Calculated properties

We ran a mean-field microkinetic model on r²SCAN+rVV10//rev-vdW-DF2 (worse than guessing on published processes) on thermal ALD of TiAl on Al-terminated γ-TiAl(110) from Ti(CH3CH(CH3)O)4, then AlH3(N(CH3)3) (doses: 10 Pa for 2 s then 100 Pa for 10 s, with 5 s purges) (remark: this model missed its lab check; the model has no sink for the precursor's carbon, so any that stays limits growth; saturation is unsure, as dense layers rebuild the surface; the slab's lower magnetic state isn't used; the cycles deposit an excess of the co-reactant's metal, with solid Al2O3 favoured; the co-reactant alone keeps depositing its own metal) and found that its net Ti growth per cycle (400 °C) is 0.00 atoms/nm². We ran a mean-field microkinetic model on optB88-vdW//rev-vdW-DF2 (worse than guessing on published processes) on thermal-mode ALD of Al3Ti, step 1 Ti(CH3)Cl3, step 2 AlH(CH3)2, on the Al-terminated Al3Ti(110) growth surface (doses: 10 Pa for 2 s then 100 Pa for 10 s, with 5 s purges) (remark: this model missed its lab check; growth from the precursor alone may be false; the model has no sink for the precursor's carbon, so any that stays limits growth; saturation is unsure, as dense layers rebuild the surface; the cycles deposit an excess of the co-reactant's metal, off the film's composition, with solid C favoured; the amount may depend on the film's assumed reach; the co-reactant alone keeps depositing its own metal) and found that its net Ti growth per cycle (200 °C) is 22 atoms/nm² and its net Ti growth per cycle (300 °C) is 19 atoms/nm².